First-principles data

compound & symmetry & case & method & result \\
\hline
CaMgZnAl & F-43m & at 1.5 GPa & DFT-r2SCAN & density of states within about 0.2 eV of the Fermi level 0.272 states/eV per atom; mean Fermi velocity 10.08 10⁵ m/s \\
monoclinic Hg₃Se₂Te & C2 & - & PET-OMat-S+D3(BJ) (machine-learned potential) & lowest optical phonon at the zone centre (negative if imaginary) 26.15 cm⁻¹; mean lattice thermal conductivity at 300 K 0.505 W/(m K); mean lattice thermal conductivity at 300 K with a single isotope of each element 0.506 W/(m K) \\